DFT results

[MACE-MPA-0 (machine-learned potential)] Na3PS2Se2 (P21): energy of formation = -0.8 eV per atom
[GGA-PBEsol] BaAl2SnO6 (P4/mmm) (remark: doubtful: it includes the strain energy of another functional's geometry): energy of formation = -2.3 eV per atom
[PBE+U] EuFe4B4 (P42/n): energy of formation = -0.3 eV per atom
[SevenNet-0 (machine-learned potential)] Al2LuScS6 (P2_1/c, No. 14): energy of formation = -1.4 eV per atom
[DFT-LDA] ScZn2CuSe4 (I-42m, No. 121): energy of formation = -0.8 eV per atom
[optB88-vdW] Al8Cu3Ir (C2, No. 5) (remark: doubtful: it includes the strain energy of another functional's geometry): energy of formation = -0.3 eV per atom
[GGA-PBEsol] ZnHgSeTe (R3m): energy of formation = -0.3 eV per atom
[GGA-PBE] Cd7S2Se5 (R3m): energy of formation = -0.6 eV per atom
[LAK] Ti2SiGeO8 (Imm2, No. 44): energy of formation = -2.8 eV per atom
[MACE-MPA-0 (machine-learned potential)] Al3InO6 (C2/m, No. 12): energy of formation = -2.7 eV per atom
[rev-vdW-DF2] W2S3Se (P3m1): energy of formation = -0.6 eV per atom
[PBE+U] Be4EuCo4 (P42/nmc): energy of formation = 0.0 eV per atom
[GGA-PBEsol] SnSi2O6 (C2, No. 5): energy of formation = -2.4 eV per atom
[GGA-PBE] TiWN2 (P-6m2): energy of formation = -1.0 eV per atom
[DFT-LDA] AlBN2 (P-6m2, No. 187): energy of formation = -0.6 eV per atom
[DFT-LDA] Sn5CdO6 (Pmm2, No. 25): energy of formation = -1.4 eV per atom
[GGA-PBE] Ba3SrMn4O12 (P-3m1) (remark: not the ground state): energy of formation = -2.2 eV per atom
[GGA-PBE] Al2Ga (Immm, No. 71): energy of formation = 0.0 eV per atom
[PET-MAD-S 1.6+D3(BJ) (machine-learned potential)] 2H-SnS2 (P-3m1): energy of formation = -0.6 eV per atom [experimental value: formation enthalpy -36.7 kcal/mol (298 K)]
[GGA-PBE] ZnSiPAs (I212121): energy of formation = -0.3 eV per atom
[PBE+D3(BJ)] Zn2CuO3 (P6_3mc, No. 186) (remark: doubtful: it includes the strain energy of another functional's geometry): energy of formation = -1.0 eV per atom
[DFT-LDA] GeBi2Sb2Te7 (P3m1, No. 156) (remark: doubtful: it includes the strain energy of another functional's geometry): energy of formation = -0.1 eV per atom
[GGA-PBE] PbCdSe2 (P3m1): energy of formation = -0.5 eV per atom
[DFT-LDA] CdPbI4 (R-3m, No. 166): energy of formation = -0.9 eV per atom
[GGA-PBE] SiSn (P63/mmc): energy of formation = 0.4 eV per atom
[AM05] Li4SrCTe (R3m, No. 160): energy of formation = -0.2 eV per atom
[MS2] SiC (R3m, No. 160) (remark: doubtful: it includes the strain energy of another functional's geometry): energy of formation = -0.1 eV per atom [experimental value: SiC (β, cubic, F-43m): formation enthalpy -65.3 kJ/mol (298 K)]
[DFT-LDA] ZnGeO2 (P4mm, No. 99) (remark: doubtful: it includes the strain energy of another functional's geometry): energy of formation = -1.3 eV per atom
[GGA-PBE] PbIn2ZnO6 (P-6m2, No. 187): energy of formation = -1.1 eV per atom
[MACE-MPA-0 (machine-learned potential)] Cr3SiP (P-42_1m, No. 113): energy of formation = 0.1 eV per atom
[PBE+D3(BJ)] LiHP2O6 (R32): energy of formation = -1.6 eV per atom
[GGA-PBEsol] ZrSi3 (I4/mmm) (remark: doubtful: it includes the strain energy of another functional's geometry): energy of formation = -0.3 eV per atom